MgZn2Ge3As6 (space group C2), on the lattice of Zn2CdGe3As6 / DFT-PBEsol / DOS near E_F (about ±0.4 eV): 0.134 states/eV per atom
Ga3Zr4Hf2O3 (space group P1) / DFT (LDA) / DOS near E_F (about ±0.4 eV): 0.664 states/eV per atom
Ca3La2Ba (space group P4/mmm) / mBEEF / DOS near E_F (about ±0.4 eV): 1.395 states/eV per atom
PbTi10Si (space group C2/m) / DFT (LDA) / DOS near E_F (about ±0.4 eV): 1.328 states/eV per atom
Pt10RhIr (space group I4/mmm), at 1.5 GPa / DFT-r2SCAN / DOS near E_F (about ±0.4 eV): 1.417 states/eV per atom
MgCdPd3Si (space group R3m) / BEEF-vdW / DOS near E_F (about ±0.4 eV): 0.297 states/eV per atom
Ti2PdAl8 (space group P4/mmm) / DFT-PBEsol / DOS near E_F (about ±0.4 eV): 0.497 states/eV per atom / Hill shear modulus: 57.43 GPa / VRH Young's modulus: 147.4 GPa / elastic modulus C11: 187.4 GPa / elastic modulus C12: 58.38 GPa / elastic modulus C13: 90.70 GPa
AuTa (space group Pm-3m), 1 + 1 superlattice / DFT-r2SCAN / DOS near E_F (about ±0.4 eV): 1.065 states/eV per atom / direction-averaged Drude plasma frequency: 3.158 eV / orientationally averaged ρλ figure of merit: 21.25 10⁻¹⁶ Ω m²
Hf2Mo3Cr (space group R-3m) / DFT-HSE06 / DOS near E_F (about ±0.4 eV): 0.438 states/eV per atom
Nb5Ge (space group Cmmm) / OFR2 / DOS near E_F (about ±0.4 eV): 0.860 states/eV per atom
PtSnHf2Se8 (space group P2/m), -2.4% uniaxial strain along [100] / DFT (LDA) / DOS near E_F (about ±0.4 eV): 0.258 states/eV per atom
InGaAl2SbAs3 (space group Cm) / DFT-HSE06 / DOS near E_F (about ±0.4 eV): 0.353 states/eV per atom